Simulation summary

r2SCAN predicts that MnMoTa2 (space group Pmma) (remark: metallic, and in good metals electrons carry most of the heat) has a Pugh's ratio B/G of 2.30, a longitudinal wave velocity of 5.28 km s⁻¹, a sound velocity v_T (shear mode) of 2.77 km s⁻¹, an average speed of sound of 3.10 km s⁻¹, a Debye temperature of 370 K and a theoretical minimum κ_L of 0.97 W/m·K.